crystal; case; theory; remark; result
EtCOOH adsorbed on amorphous SiO2 with 4.1 Si-CH3 per nm²; coverage 0.69 per nm², intact; ωB97M-V//r²SCAN+rVV10; "not checked against measurements; one small patch, and a learned potential made the glass; at best metastable, as a reacted form is lower in r2SCAN+rVV10"; adsorption energy (negative if bound) -0.69 eV
TiCl4 on hydroxylated anatase TiO2(001) with 4.7 terminal OH per nm²; molecular adsorption, coverage 0.78 nm⁻²; RPBE-D3//r²SCAN+rVV10; "not checked against measurements; the real surface's reconstruction is left out; a bond of the surface opens"; adsorption energy (negative if bound) -0.98 eV
SiMe3(NHSiMe3) adsorbed on Si(100)-(2×1), with one NH2 and one H on each dimer, and every NH2 on the same side of the row; molecular adsorption, coverage 0.85 nm⁻²; RPBE-D3//r²SCAN+rVV10; not checked against measurements; adsorption energy (negative if bound) -0.67 eV
atomic O on NH2/NH-covered β-Si3N4(0001) (6.0 and 6.0 per square nanometre, respectively); coverage of 0.67 × 10¹⁴ cm⁻²; HSE06-D3//r²SCAN+rVV10; "not checked against measurements; at best metastable, as a reacted form is lower in r2SCAN+rVV10"; "adsorption energy (negative if bound) -2.25 eV; adsorption energy per half O2 molecule consumed, free O2 as reference 0.46 eV"
CH3Br on the Si-terminated (10-12) surface of NbSi2; -; r²SCAN+rVV10//rev-vdW-DF2; the same calculation in rev-vdW-DF2 missed its lab check; "adsorption energy E_ads (negative = bound) -0.55 eV; formation energy relative to CH4(g), HBr(g) and H2(g) 0.29 eV"
SiH2(NMe2)2 adsorbed on bare monoclinic ZrO2(-111); coverage 0.75 per nm², intact; RPBE-D3//r²SCAN+rVV10; not checked against measurements; adsorption energy (negative if bound) -1.74 eV
SiMeCl3 adsorbed on hydroxylated monoclinic HfO2(-111), with 2.3 terminal OH and 2.3 bridging OH per nm²; molecular adsorption, coverage 0.76 nm⁻²; ωB97M-V//r²SCAN+rVV10; "not checked against measurements; at best metastable, as a reacted form is lower in r2SCAN+rVV10"; adsorption energy (negative if bound) -1.43 eV
NMe3 adsorbed on bare Mo(110); coverage 0.89 per nm², intact; vdW-DF2; the same calculation in r2SCAN+rVV10 missed its lab check; adsorption energy (negative if bound) -0.84 eV
ZrI4 adsorbed on the hydroxylated (0001) surface of α-Al2O3, with 15.3 bridging OH groups per nm²; molecular adsorption, coverage 0.73 nm⁻²; RPBE-D3//r²SCAN+rVV10; not checked against measurements; adsorption energy (negative if bound) -2.53 eV
Ru(dmbd)(CO)3 adsorbed on Ru(0001) precovered with 3.8 NH per nm²; 1.59 nm² cell, dmbd: 2,3-dimethylbutadiene; r²SCAN+rVV10//rev-vdW-DF2; the same calculation in rev-vdW-DF2 missed its lab check on clean surfaces; adsorption energy E_ads (negative = bound) -3.72 eV
monatomic Cl adsorbed on the NH2- and H-covered (10-10) face of AlN (one NH2 on every outermost Al, one H on every outermost N); coverage of 1.08 × 10¹⁴ cm⁻²; rev-vdW-DF2//r²SCAN+rVV10; not checked against measurements; "adsorption energy (negative if bound) -1.71 eV; adsorption energy per half Cl2 molecule consumed, free Cl2 as reference -0.29 eV"
NH2 on bare beta-Mo2N(001); molecular adsorption, coverage 0.69 nm⁻²; rev-vdW-DF2; "the same calculation in r2SCAN+rVV10 missed its lab check; the surface is metastable, as it has a lower form"; adsorption energy (negative if bound) -3.56 eV